First-principles data

Q: What does r2SCAN+SOC give for BaGeF4 [P4/nmm]?
A: The valence spin splitting is 0.00 meV, the valence spin splitting coefficient α is 0.00 eV Å, the conduction spin splitting is 0.00 meV and the conduction spin splitting coefficient α is 0.00 eV Å.

Task: estimate the r²SCAN result for FeBON [P4/nmm].
Answer: wavelength (dip in reflectance) 460 nm and reflectance (dip in reflectance) 25 %

Q: What does r2SCAN+rVV10 give for In2ZnTe2S2 [P1]?
A: The calculated least direct gap with spin-orbit coupling is 1.31 eV.

Q: What does HSE06 give for C6H6N4O8 [P-1]?
A: The calculated least direct gap is 4.63 eV and the calculated band gap with spin-orbit coupling is 4.55 eV.